1. Lu₂MgB₆ (P6₃/mmc): WC (remark: doubtful: it includes the strain energy of another functional's geometry) energy measured from that of the P6/mmm ordering with an unlike-pair fraction of 67% 20.53 meV/atom
2. Ni3AuSn2 (P6/mmm), P6/mmm order with 33% unlike pairs: HSE (remark: doubtful: it includes the strain energy of another functional's geometry) energy measured from that of the P6/mmm ordering with an unlike-pair fraction of 67% -28.08 meV/atom